Computed values

compound; system; theory; remark; result
OH-covered a-InGaZnO4 with 6.9 OH nm⁻²; "reaction O-Si(OEt)3* + H2O → O-Si(OH)(OEt)2* + EtOH (co-reactant's ligand exchange; following O-H* + Si(OEt)4 → O-Si(OEt)3* + EtOH; the grafted Si is bonded to one O of the surface), A = 1.16 nm² per surface cell"; transition-state theory on rev-vdW-DF2//r2SCAN+rVV10; "r2SCAN+rVV10 missed its lab check on barriers; one patch of a glass that a learned potential made; the barrier may be largely the molecule's release from another site"; "common logarithm of the barrier-crossing frequency per free site, in s⁻¹, from the gas at 1 Torr and 100 °C -5.1; common logarithm of the barrier-crossing frequency per free site, in s⁻¹, from the gas at 1 Torr and 200 °C -3.9; common logarithm of the barrier-crossing frequency per free site, in s⁻¹, from the gas at 1 Torr and 300 °C -3.0; common logarithm of the barrier-crossing frequency per free site, in s⁻¹, from the gas at 1 Torr and 400 °C -2.4; log10[k(100 °C)/s⁻¹], starting from the adsorbed state -4.0; log10[k(200 °C)/s⁻¹], starting from the adsorbed state -0.6"
SiF3I* dissociation to SiF3* and I* on C54-phase TiSi2(131) with mixed Si/Ti termination (indexed with a < b < c); -; harmonic transition-state theory on rev-vdW-DF2; this method missed its lab check on barriers; "lg(k_fwd/s⁻¹) at 200 °C 11.6; lg(k_fwd/s⁻¹) at 300 °C 11.8; lg(k_fwd/s⁻¹) at 400 °C 12.0; log10 of the backward rate constant in site⁻¹ s⁻¹ at 300 °C and unit coverages -4.3; log10 of the reactive sticking coefficient at 300 °C 0.0"